{"formula": "Mn3Cr5Fe3Si5", "sg": "R3m", "case": "-3% biaxial strain in the (0001) plane", "xc": "PBEsol", "remark": "doubtful", "spin polarisation near the Fermi level [%]": 34.29, "largest spin moment on one atom [μB]": 1.776, "energy relative to the unstrained cell [meV/atom]": 26.12, "mean in-plane stress, positive in tension [GPa]": -13.01}
{"formula": "Ta4ReTe10", "sg": "Cm", "case": "(001)-plane biaxial strain: -1%", "xc": "HSE06", "density of states within about 0.4 eV of the Fermi level [states/eV per atom]": 0.346}